Simulation summary

Within WC, a (100)-oriented surface of YPtAg₂ [I4/mmm, no. 139] (6.0 Å slab) is found to have a density of states within about 0.2 eV of the Fermi level of 0.585 states/eV per atom.